Calculations on CsBiSnTe3 [P21/m] with r2SCAN+rVV10 yield an electrons per atom (filled shells, Cs 5p) of 6.0, a band centre from the valence band top (filled shells, Cs 5p) of -9.06 eV, an electrons per atom (filled shells, Bi 6s) of 2.0, a band centre from the valence band top (filled shells, Bi 6s) of -10.70 eV, an electrons per atom (filled shells, Bi 6p) of 2.5 and an electrons per atom (filled shells, Sn 5s) of 1.7. With r²SCAN, we obtain for the Mg-Ta-Ir compound MgTa2Ir2 [P4/mbm] an interband ε2 (3 eV) of 17 and an interband ε2 (5 eV) of 14. Calculations on cesium rubidium chloride (CsRb2Cl3) [P-3m1] with r2SCAN+rVV10 yield a formation energy of -2.28 eV per atom. With r2SCAN+rVV10, we obtain for sodium uranium tin sulfide (Na2USn2S6) [C2/m] an electrons per atom (filled shells, U 6d) of 2.9, an electrons per atom (filled shells, U 5f) of 2.7, a band centre from the valence band top (filled shells, U 5f) of -1.51 eV, an electrons per atom (filled shells, Sn 5s) of 1.8, a band centre from the valence band top (filled shells, Sn 5s) of -5.01 eV and an electrons per atom (filled shells, Sn 5p) of 1.6. With r²SCAN, we obtain for V3Cu2 [I4/mmm] a volume of 12.8 Å³ per atom. With r²SCAN, we obtain for spinel Y2MgS4 a nearest neighbours (Mg–S) of 2.50 Å and a nearest neighbours (Y–S) of 2.74 Å. With HSE06, we obtain for cesium beryllium oxide (Cs4Be3O5) [C2/c] a computed least direct gap of 4.82 eV and a computed band gap with spin-orbit coupling of 4.77 eV. Calculations on the La-Ir-Ag compound La8IrAg2 [C2/m] with r²SCAN yield a states at the Fermi level of 1.04 per eV per atom.